First-principles data

With r2SCAN on HSE06 geometries, we obtain for a pair made of O-site F and La-site Hf in hexagonal lanthana (charge -1, spin 1/2, on the O site with 6 La at a mean 2.73 Å, about C1 symmetry, nucleus: Hf with 5 O at 2.04 to 2.13 Å, part of the defect, 4.2 Å from the atom with the most spin) (remark: the cell is far too small for this state) a net spin on the atom (in its Voronoi cell) of 0.003 electrons.
Calculations on a pair made of Si-site Ge and a C monovacancy in 4H-silicon carbide (hexagonal Si site plus cubic (k) C site, M(q = +2) = 0 μ_B, M(q = +1) = 1 μ_B) with HSE06 (remark: such values missed their lab check) yield an emission width at 0 K (hole capture at charge +1) of 0.40 eV.
With r2SCAN on r2SCAN+rVV10 geometries, we obtain for a C atom (bonded to H and 2 C) of intact adsorbed pyrrole on p(2×2) asymmetric-dimer reconstruction of clean Ge(100) (0.78 nm⁻² coverage) (remark: less sure, as electrons probably drifted into a level that the hole pulls down) a Bader charge of C (with the core hole, counting its charge) of -1.21 e and an adsorbate's gain of Bader electrons with the core hole (which overstates the charge transfer) of 0.29.
Calculations on an interstitial Pt atom in zinc blende boron phosphide with r2SCAN with HSE06 band edges (remark: a lower state may be missing) yield a zero phonon line (electron capture at charge +1) of 1.43 eV.
Calculations on Zr-site Ir in monoclinic zirconium dioxide (P21/c) (charge +1, spin 1, about C1 symmetry, nucleus: Zr with 7 O at 2.04 to 2.39 Å, 3.37 Å from the atom with the most spin) with DD-PBE0 on HSE06 geometries (remark: the ground state is unsure) yield a net spin on the atom (in its Voronoi cell) of 0.003 electrons.
Calculations on a pair made of Si-site Hf and Si-site Mg in beta-silicon nitride (total spin moment of 1 μB in the -1 charge state and 0 μB in the -2 charge state) with HISS (remark: such values missed their lab check) yield a relaxation energy (charge -1, from the geometry of charge -2) of 0.90 eV, a Huang Rhys factor (charge -1, from the geometry of charge -2) of 15, an effective phonon energy (charge -1, along the -1/-2 configuration coordinate) of 51 meV, a relaxation energy (charge -2, from the geometry of charge -1) of 0.97 eV, a Huang Rhys factor (charge -2, from the geometry of charge -1) of 15 and an effective phonon energy (charge -2, along the -1/-2 configuration coordinate) of 57 meV.
With HSE06 ΔSCF on r2SCAN+rVV10 geometries, we obtain for a surface Hf atom (bonded to 6 O, and to O of the adsorbate; 1.7 Å below the adsorbate-free surface's top heavy atom) beside the adsorbed product of the step O-H* + O-Hf(OtBu)3* → (O)2Hf(OtBu)2* + tBuOH (earlier: Hf(OtBu)4 binds at O-H and loses OtBu as tBuOH) on hydroxylated monoclinic HfO2(-111), with 2.3 terminal OH and 2.3 bridging OH per nm² (coverage 0.76 per nm²) (remark: its lab check passed, but had no case like this; its calibration, in a metal, may not carry over; the product may have lower forms; less sure for a transition metal in a compound) a core-level Hf 4f7/2 binding energy (from the vacuum level of the adsorbate-free surface, calibrated to one measured line) of 21.62 eV.
With LDA on r2SCAN+rVV10 geometries, we obtain for a ferroelectric Pca2_1 ZrO2(001) film sandwiched between Mo(110) electrodes under short-circuit conditions (8 cation planes thick, bcc Mo strained to fit the film, abrupt single-domain model, polarization counted from cubic fluorite, with 1/2 O removed and 1/2 N added for each outermost cation at its top interface, polarized away from the top interface) (remark: not checked against measurements) an out-of-plane electric field in the film (negative if it opposes the polarization) of 0.5 MV/cm.
With PBE0-D3(BJ)//ωB97X-D3(BJ), we obtain for the gas-phase dissociative electron attachment e⁻ + AsMe2(OSiMe3) → AsMe2⁻ + OSiMe3 (remark: not checked against measurements) a thermochemical threshold energy at 0 K of 3.04 eV.
Calculations on a substitutional chlorine impurity (Cl_O) in an amorphous oxide of In and Ga in the atomic ratio 1:1 (at an O position whose bonds measured 1.88 and 1.90 Å to Ga and 2.18 Å to In before the defect was introduced) with HISS (remark: a learned potential made the glass; not checked against measurements; one site in one model; one of its charges may have a lower form; may include the glass's own relaxation) yield a transition level below conduction band (+1/-1) of -0.38 eV.
With r2SCAN-D4/SMD//B3LYP-D4, we obtain for the wet-chemical oxidation by aqueous H2SO5 of the Si-Si bond of SiHF-Si on a Si(100)-like edge of a 10-atom Si cage cluster passivated with H (stepwise oxidation by 1 molar preassociated etchant with 3 added explicit waters) (remark: this method missed its lab check; the change with temperature is unreliable) a log10 of the Eyring rate per bond in s⁻¹ (80 °C, 1 mol/L of preassociated etchant) of -0.9 and a log10 of the Eyring rate per bond in s⁻¹ (130 °C, 1 mol/L of preassociated etchant) of -0.3.
Calculations on the surface step SiIOC(CH3)(CHC(CH3)(O))* → SiOC(CH3)(CHC(CH3)(O))* + I* on the Co/Si-terminated CoSi2(110) surface with harmonic transition-state theory on optB88-vdW//rev-vdW-DF2 (remark: the same calculation in rev-vdW-DF2 missed its lab check on barriers; DFT didn't follow the whole path) yield a log10 of the forward rate constant in s⁻¹ (200 °C) of 9.0, a log10 of the forward rate constant in s⁻¹ (300 °C) of 9.6, a log10 of the forward rate constant in s⁻¹ (400 °C) of 10.1 and a log10 of the backward rate constant in s⁻¹ (300 °C, per site at unit coverages) of 10.4.
Calculations on O_i near the SiO2/Si3N4 interface (5.8 Å into the amorphous SiO2 from interface 1, bonded to 1 O + 1 Si at charge 0, bonded to 2 Si at charge -2, Fermi level at the VBM of amorphous Si3N4, against O2 molecules) with HSE06 (remark: one site in one model; its depth differs with its charge; not checked against measurements) yield a formation energy (charge -1) of 3.01 eV.
Calculations on an interstitial Ir atom in zinc blende gallium(III) arsenide (charge +2, spin 1/2, about Cs symmetry, nucleus: As with 4 Ga at 2.45 to 2.46 Å, 6.16 Å from the atom with the most spin, mean of 2 alike) with HSE06 (remark: the isotropic part lacks core polarization; in a test radical the isotropic part was over 25% off the all-electron value) yield a principal ⁷⁵As hyperfine value (smallest in size) of 32.2 MHz, a principal ⁷⁵As hyperfine value (middle in size) of 33.1 MHz and a principal ⁷⁵As hyperfine value (largest in size) of 50.7 MHz.
With r2SCAN ΔSCF on r2SCAN+rVV10 geometries, we obtain for a surface Al atom (bonded to 3 O, and to Cl of the adsorbate; 0.5 Å above the adsorbate-free surface's top heavy atom; one of 2 alike) beside reacted SiCl2 (split into Si (on O) and 2 × Cl (on Al)) on clean (0001)-oriented α-Al2O3 surface (0.73 nm⁻² coverage) (remark: its lab check passed, but had no case like this; other products may be lower) a core-level Al 2p3/2 binding-energy shift (relative to the substrate's own line) of -0.33 eV, an initial-state part of the Al 2p3/2 shift (relative to the substrate's own line) of -0.61 eV and a final-state (screening) part of the Al 2p3/2 shift (relative to the substrate's own line) of 0.28 eV.
With r2SCAN, we obtain for a freestanding 1.83-nm-thick (112)-oriented thin film of titanium trialuminide (Al3Ti) (I4/mmm) (D0_22, 8 atomic layers thick, T = 300 K, transport along [11-1], projected onto atomic spheres) (remark: magnetic here, unlike the bulk, perhaps spuriously; functionals differ widely on its moments) a share of the ballistic conductance (layer 7 from the top, Al/Ti) of 11.4 % and a share of the ballistic conductance (layer 8 from the top, Al/Ti) of 16.5 %.